Simulation summary

At the r²SCAN+rVV10 level, the reaction As-Se + H2 → As-H + H-Se of one molecule with one As-Se bond in As₂Se₃ (amorphous) (once the molecule has reacted with one 2.44 Å bond between the attacked As (bonded to 3 Se) and the leaving Se (bonded to 2 As, bond angle 84°), selected for its low transition state) (remark: a learned potential made the glass) shows an As–Se distance (attacked atom to leaving atom) of 3.83 Å, an interatomic distance from the attacked As center to the attacking H of the reacting molecule of 1.53 Å, a d(H_attacking–H_transferred) of 2.63 Å and a d(Se_leaving–H_transferred) of 1.49 Å.
At the DD-PBE0 on HSE06 geometries level, the lanthanum–oxygen complex (La_Al–Oᵢ) in α-Al₂O₃ (charge -1, spin 1/2, about C1 symmetry, nucleus: Al with 6 O at 1.82 to 2.18 Å, 1.85 Å from the atom with the most spin) (remark: this charge is never the stable one) shows an aluminum-27 nuclear quadrupole coupling eQV_zz/h of 7.49 MHz and a Voronoi spin population of the atom of -0.007 electrons.
According to rev-vdW-DF2, SiHI₂ adsorbed on the Si-terminated CoSi₂(111) surface pre-covered by 5.4 Co nm⁻² (surface cell area 1.12 nm²) has a net Bader charge of the adsorbate of 0.03 e, an adsorbate-induced work function change of 0.19 eV and a wavenumber of the stiffest harmonic adsorbate mode of 1487 1/cm.
According to r²SCAN+rVV10, one Ne atom in amorphous Ta2O5 (at one cell's lowest site, centred 3.07 Å from the nearest atom of the undisturbed glass, closest contact Ne to O 3.07 Å) (remark: not checked against measurements; a learned potential made the glass) has an incorporation energy relative to the isolated gas species (negative if bound) of -0.19 eV and a change in zero-point energy on dissolution of 0.01 eV.
According to HSE06, a germanium vacancy (V_Ge) in the vicinity of the Ge(001)-GeO₂ interface (site coordinated to 4 Ge in the Ge layer, 3.5 Å from interface 1, Fermi level at the top of the Ge valence band, with respect to elemental Ge) (remark: one site in one model; not converged with the cell's size; not checked against measurements) has a formation energy (q = +1) of 3.65 eV and a formation energy (q = -2) of 3.45 eV.
According to HSE06 on r²SCAN geometries, O2 Zr1 (Pca2₁) (polar orthorhombic structure with a > c > b, pulled along [001], all other stress components relaxed to zero) (remark: on a coarse k-mesh that may miss the band edges) has an E_g at the highest stress reached with r2SCAN of 5.13 eV.
According to ωB97M-V/SMD//B3LYP-D4, the wet-etch step in which H₂O₂ cleaves the In-N bond of In(NH₂)₂(NH₃)-NHIn(NH₂)₂(NH₃), a cluster representing InN, in water without breaking its own O-O bond (3 additional explicit H₂O, etchant at 1 mol L⁻¹, path starting with binding of the new group at the metal center) (remark: this method missed its lab check; includes the metal's uptake of water; the metal may hold too few waters; forms with a further bridge, which can be much lower, were left out) has a ΔE_el(separated reactants → reactant complex) of -282.9 kJ mol⁻¹, an electronic energy of transition state 1 (indium–oxygen bond formation) referenced to the infinitely separated reactants of -269.9 kJ mol⁻¹, an electronic energy ΔE of the intact-bond intermediate with a new non-aqua ligand on the metal, measured from the isolated reactants of -296.1 kJ mol⁻¹, a second-step (In–N bond scission) transition-state electronic energy relative to the reactants at infinite separation of -245.4 kJ mol⁻¹ and a product complex (PC) electronic energy relative to infinitely separated reactants of -270.4 kJ mol⁻¹.
According to HSE06 ΔSCF on r²SCAN+rVV10 geometries, a surface Hf atom (bonded to 6 O, and to O of the adsorbate; 1.3 Å below the adsorbate-free surface's top heavy atom) beside intact adsorbed EtCOOH on bare monoclinic-phase HfO₂ (-111) substrate (θ = 0.76 nm⁻²) (remark: its lab check passed, but had no case like this; at best metastable, as a reacted form is lower; a bond of the surface opens; less sure for a transition metal in a compound) has a Hf 4f7/2 core-level shift with respect to the substrate line of 0.12 eV.
According to r²SCAN ΔSCF, the gallium–hafnium complex (Ga_Al–Hf_Al) in Al1 N1 (charge -1, atom: N with 3 Al at 1.79 to 1.95 Å and 1 Hf at 2.02 Å, 2.0 Å from the defect) (remark: such values missed their lab check) has an E_B(N 1s) − E_B(N 1s, perfect crystal) of -2.09 eV, an initial-state component of the nitrogen 1s XPS chemical shift, referenced to the defect-free host of -1.85 eV and a final-state term of the N 1s CLS (referenced to the defect-free bulk) of -0.24 eV.
At the r²SCAN + transition-state theory level, fluorine interstitial defect in amorphous In-Ga-Zn oxide of metal composition In:Ga:Zn = 2:1:2 (mean across sites) (remark: a learned potential made the glass; not checked against measurements; a lower hop is often missed; one hop doesn't show how mobile it is) shows a log10(rate/s⁻¹) of the lowest-barrier F hop to a new site, q = -1, T = 100 °C of 2.6, a log10(rate/s⁻¹) of the lowest-barrier F hop to a new site, q = -1, T = 250 °C of 5.6 and a log10(rate/s⁻¹) of the lowest-barrier F hop to a new site, q = -1, T = 400 °C of 7.2.
At the rev-vdW-DF2 level, the band of the antisymmetric O-C stretch of CH bonded to two O (mixed with the bend of CH bonded to two O; one mode per cell) at the reacting site after the step O-Ru(C5H5)* + HCOOH → O-Ru(O2CH)* + CpH (earlier: RuCp2 binds at O-H and loses Cp as CpH) on hydroxylated (101) face of α-cristobalite SiO₂ with 4.9 OH nm⁻² present as single silanols (cell area 1.6 nm²) (remark: such values missed their lab check in r2SCAN+rVV10; the product may have lower forms) shows a harmonic normal-mode frequency of 1483 1/cm.
According to r²SCAN+rVV10, the reaction Ge-H* + Ta(NMe2)5 → Ge-Ta(NMe2)4* + HNMe2 (ligand exchange on a hydrogen-ended surface) on H-terminated Ge(100)-(2×1) with one H per dimer atom (1.28 nm² surface cell) has an interatomic distance of the newly created Ta-Ge bond in the reaction product of 2.90 Å.
According to ωB97M-V//ωB97X-D3(BJ), the gas-phase ion-pair formation e⁻ + ScCl2(NiPr2) → ScCl2⁻ + NiPr2⁺ (rearranged) + e⁻ (remark: not checked against measurements) has a thermochemical reaction threshold ΔE(0 K) of 6.97 eV.
At the r²SCAN-D4//ωB97X-D3(BJ) level, the reactant complex of the gas-phase protolysis MoH2(EtCp)2 + CH3OH → MoH2(CH3O)(EtCp) + EtCpH (singlet; EtCpH: 1-ethylcyclopentadiene) (remark: not checked against measurements) shows a relative enthalpy ΔH at 298 K (isolated reactants taken as zero) of -29.8 kJ mol⁻¹.
At the RPBE on r²SCAN geometries level, solute Rh atoms in Hf (P6₃/mmc) (remark: the same calculation in r2SCAN missed its lab check on differences between solutes) shows an activation energy for vacancy-mediated diffusion at equilibrium, referenced to the most stable site of 2.81 eV.
According to DD-PBE0 on HSE06 geometries, molybdenum at an interstitial site (Moᵢ) in Ga1 N1 (charge +1, spin 1/2, about C3v symmetry, nucleus: Mo with 6 N at 2.25 to 2.36 Å and 6 Ga at 2.30 to 2.69 Å, part of the defect and with the most spin) (remark: transition-metal guests' couplings missed their lab check; the orbital term is left out, and may be large) has an A_iso(⁹⁵Mo) of 75.4 MHz and an anisotropic ⁹⁵Mo hyperfine constant b (A∥ = a + 2b) of -22.9 MHz.